Calculated properties

Task: estimate the DFT-HSE06 result for the (010) surface plane of Cd2BeMgTe4 [Cm, #8] (4.4 Å slab).
Answer: mean nearest-neighbor separation 2.557 angstrom, slab thickness between the outermost nuclei 3.298 angstrom and minimum distance between any two atoms 2.346 angstrom